| Crystal | Symmetry | Theory | Result |
|---|---|---|---|
| CuAlTe2 | I-42d | the study of doping limits (r²SCAN+rVV10, against HSE06's band edges) | p-type doping limit above the valence-band top -0.33 eV; n-type doping limit below the conduction-band bottom 1.44 eV |
| triclinic RhIn7Se20 | P1 | r²SCAN+rVV10 | bulk modulus 18 GPa |